{"formula": "CaMn2As2", "sg": "P-3m1", "case": "+1% biaxial strain in the (0001) plane", "xc": "rSCAN", "net magnetization [Bohr magnetons per atom]": 0.00}
{"formula": "TlNiHfF7", "sg": "Cmcm", "xc": "PBE+U", "net magnetization [Bohr magnetons per atom]": 0.20}